Calculated properties

With rev-vdW-DF2//r2SCAN+rVV10, we obtain for the reaction O-Sb(OEt)2* + H2S → O-Sb(OEt)(SH)* + EtOH (co-reactant's ligand exchange; following O-H* + Sb(OEt)3 → O-Sb(OEt)2* + EtOH; the grafted Sb is bonded to one O of the surface) on α-cristobalite SiO2(101) with 4.9 single silanols per nm² (1.63 nm² cell) (remark: not checked against measurements) an E_ads of the unreacted molecule (negative = bound) of -0.38 eV, a reaction energy from separated reactants to separated products of 0.01 eV, a product-complex energy relative to the separated reactants (products adsorbed, not yet desorbed) of -0.06 eV and an energy required to desorb the gaseous product of 0.07 eV.